DFT results

K3ErBi2Te6 (#12) by r²SCAN+rVV10 shifted to the HSE06 gap → refractive index at 589 nm (perpendicular to the ab plane) 3.17, refractive index at 589 nm (along a) 4.01, refractive index at 589 nm (along b) 4.01
La6PdTe5 (#12) by r²SCAN+rVV10 → nearest neighbours (La–Pd) 3.01 Å, nearest neighbours (La–Te) 3.21 Å
SnNb2F11 (#72) by r²SCAN → mean Bader basin volume (Sn) 18.1 Å³, mean Bader basin volume (Nb) 9.4 Å³, mean Bader basin volume (F) 14.6 Å³
Pt7Ga3 (C2/m) by r²SCAN → interband ε2 (0.5 eV) 61, interband ε2 (0.75 eV) 64, interband ε2 (1 eV) 47, interband ε2 (1.25 eV) 35, interband ε2 (1.5 eV) 30, interband ε2 (2 eV) 25